rhombohedral Cu3VSe3S (R3m, no. 160) was studied in PBEsol, where its E_form equals -0.51 eV/atom.

orthorhombic cobalt iridium silicide (CoIr2Si6) (Immm, no. 71) was studied in PET-OMat-S (machine-learned potential), where its polycrystalline shear modulus in the Voigt-Reuss-Hill approximation equals 43.14 GPa, its E_Hill equals 118.9 GPa, its max. Γ phonon freq. (computed cell) equals 395.7 1/cm, its VRH Poisson's ratio equals 0.378, its longitudinal wave velocity of the polycrystalline aggregate equals 5.354 km/s and its S-wave velocity of the polycrystalline material equals 2.373 km/s.

Ti2ZrNbO8 (C222) was studied in LDA, where its calculated bandgap energy equals 0.00 eV.

Within r²SCAN, a neutral Ti vacancy in ZrTi2N3 (I4/mmm) (30-atom cell) is found to have a D(E) averaged from about 0.4 eV below to about 0.4 eV above E_F of 0.274 states/eV per atom.